Computed values

At the DFT (LDA) level, ordered HfSi<sub>0.5</sub>Ge<sub>0.5</sub> [Pmmm] (at the lattice parameters of Ti<sub>2</sub>SiGe) (remark: doubtful) shows a mean Fermi velocity of 6.129 10⁵ m/s.
According to GLLB-SC, ordered Mg<sub>0.25</sub>Zn<sub>0.75</sub>O [Cc] ((001) biaxial strain, ε = -1%) has a mean electron mass of 0.30 m_e.
According to HSE06@PBE, a two-dimensional crystal of Bi2SSeTe (remark: doubtful) has an electron affinity of 4.89 eV.
At the rev-vdW-DF2 level, a nanosheet of PbTiS<sub>3</sub> (remark: doubtful) shows a work function of 6.60 eV.
According to GFN1-xTB (tight binding), a nanosheet of ordered WS<sub>1.5</sub>Se<sub>0.5</sub> (uniaxially strained by +1.5% along a shortest lattice vector) (remark: doubtful) has a hole mass (harmonic mean over directions) of 0.705 m_e.
At the DFT (LDA) level, zinc-blende aluminum antimonide shows a birefringence (extraordinary less ordinary index) of 0.000.
According to TPSS, CeSb [Fm-3m] (remark: doubtful: the cell isn't fully relaxed) has a volume of 32.8 Å³/atom.
According to AM05, rock-salt TiN [Fm-3m] (+0.75% biaxial strain in the (001) plane) has a lowest optical phonon at the zone centre (negative if imaginary) of 513.0 cm⁻¹.
At the DFT (LDA) level, Mg2Ge2N3Cl3 [R3] (+2.4% biaxial strain in the (10-10) plane) shows a mean electron mass of 0.34 m_e.
According to DFT (PBEsol), a nanosheet of TaRhTe<sub>4</sub> (remark: doubtful) has a density of states within about 0.2 eV of the Fermi level of 0.156 states/eV per atom.
According to optB88-vdW, 1T-palladium diselenide [P-3m1] (remark: doubtful: it includes the strain energy of another functional's geometry) has an energy relative to the pyrite structure of -30.77 meV/atom.
At the DFT (PBEsol) level, ordered As<sub>2</sub>Se<sub>0.5</sub>S<sub>0.5</sub> [Pc] shows a density of 5.404 g/cm³, a mean distance to the nearest neighbour of 2.395 Å, a lattice constant a of 6.280 Å, a lattice constant b of 10.54 Å, a lattice constant c of 3.866 Å and a β of the conventional cell of 99.35 °.
According to DFT (PBE), TiWN [P31m] has a computed band gap of 0.00 eV.
At the DFT (PBEsol) level, SrAl<sub>2</sub>HfO<sub>6</sub> [P4/mmm] shows a computed band gap of 2.08 eV.
According to DFT (PBE), Mg<sub>2</sub>HfSnO<sub>6</sub> [R3] has a lowest optical phonon at the zone centre (negative if imaginary) of 163.2 cm⁻¹.
According to SevenNet-l3i5+D3(BJ) (machine-learned potential), ordered Zr<sub>0.5</sub>Ti<sub>0.5</sub>I<sub>4</sub> [C2] ((100) biaxial strain, ε = -1.5%) has an energy relative to the unstrained cell of 1.823 meV/atom and a mean in-plane stress, positive in tension of -0.543 GPa.
At the LDA+U level, H2CoO2 [P-3m1] shows a spin polarisation near the Fermi level of -100 % and a largest spin moment on one atom of 2.653 μB.
At the DFT (PBE) level, a nanosheet of manganese(II) bromide (remark: not the ground state) shows an electron affinity of 4.42 eV.
At the SevenNet-l3i5 (machine-learned potential) level, ZrHf<sub>3</sub>Si<sub>2</sub>Ge<sub>2</sub> [Pm] shows a bulk modulus of 123 GPa.
According to rev-vdW-DF2, C [Fmmm] (+2% uniaxial strain along [100], other dimensions held) has an energy relative to the unstrained cell of 11.04 meV/atom and a uniaxial stress, positive in tension of 19.99 GPa.
According to DFT (PBEsol), Pt2ZnCoO4 [P2/m] (-2% biaxial strain in the (100) plane) has a volume of 10.4 Å³/atom.
According to SevenNet-0 (machine-learned potential), TiIr<sub>3</sub>O<sub>8</sub> [P2/m] (+3% uniaxial deformation along [001], cell otherwise fixed) has an energy relative to the unstrained cell of 7.657 meV/atom and a uniaxial stress, positive in tension of 7.292 GPa.
According to PET-OMat-S (machine-learned potential), WNbMo2 [Imm2] has a lowest optical phonon at the zone centre (negative if imaginary) of 148.5 cm⁻¹.
According to DFT (LDA), α-SnCN2H5I3 [Amm2] (-1.5% uniaxial strain along [010]) (remark: doubtful: the gap is so narrow that the bands may be inverted) has a hole mass (harmonic mean over directions) of 0.047 m_e.
According to SevenNet-l3i5 (machine-learned potential), L12-ordered CuPt<sub>3</sub> ([110]–[001] shear strain: +2.4%) has an energy relative to the unstrained cell of 2.402 meV/atom and a shear stress of 2.161 GPa.
According to PET-MAD-S 1.6+D3(BJ) (machine-learned potential), MgZn6Se7 [R3m] (-0.8% biaxial strain in the (0001) plane) has a volume of 22.6 Å³/atom.
At the PET-OMat-S (machine-learned potential) level, PtNi<sub>3</sub>Ge<sub>2</sub>Si<sub>2</sub> [Pm] (-1.5% [001] uniaxial strain) shows a volume of 13.7 Å³/atom.
At the CHGNet 0.3.0+D3(BJ) (machine-learned potential) level, hafnium trisulfide [P2<sub>1</sub>/m] (-1% [001] uniaxial strain) shows a volume of 19.5 Å³/atom.
At the DFT (PBE) level, Li2BiAsF12 [P-1] (+1.6% biaxial strain in the (001) plane) shows an energy relative to the unstrained cell of 0.720 meV/atom and a mean in-plane stress, positive in tension of 0.491 GPa.
According to PW91, ordered Ga<sub>0.5</sub>Al<sub>0.5</sub>N [P3m1] has an elastic Debye temperature of 717.9 K.
According to BLYP, NbRe [Cmmm] has a lowest optical phonon at the zone centre (negative if imaginary) of 126.6 cm⁻¹.
At the DFT (PBEsol) level, NaBiTiSnO<sub>6</sub> [R3] shows a volume of 12.2 Å³/atom.